Crystal; Space group; Functional; Remark; Result
AgCuHgGeS4; I-4; r²SCAN with spin–orbit coupling; The undoped crystal's own electrons and holes change the coefficient by 10 μV/K or more up to 10¹⁸ per cm³ at 300 K, up to 10¹⁹ at 600 K and up to 10²⁰ at 900 K, and the second set's often at heavier doping and lower temperature too. Those values, of which some even have their sign reversed, hang on the gap, and on giving electrons and holes the same relaxation time. r2SCAN usually makes a gap too narrow. HSE06 gives these bands a gap of 1.03 eV; "undoped Seebeck coefficient at room temperature -348 μV K⁻¹; undoped Seebeck coefficient at 600 K -164 μV K⁻¹; undoped Seebeck coefficient at 900 K -116 μV K⁻¹"
ScRhSi2; Pnma; r²SCAN with spin–orbit coupling; The undoped crystal's own electrons and holes change the coefficient by 10 μV/K or more up to 10²¹ per cm³ at 300 K, up to 10²¹ at 600 K and up to 10²¹ at 900 K, and the second set's often at heavier doping and lower temperature too. Those values hang on the overlap, and on giving electrons and holes the same relaxation time. HSE06 gives these bands no gap; "undoped c-axis Seebeck coefficient at room temperature 1 μV K⁻¹; undoped c-axis Seebeck coefficient at 600 K -2 μV K⁻¹; undoped c-axis Seebeck coefficient at 900 K -5 μV K⁻¹"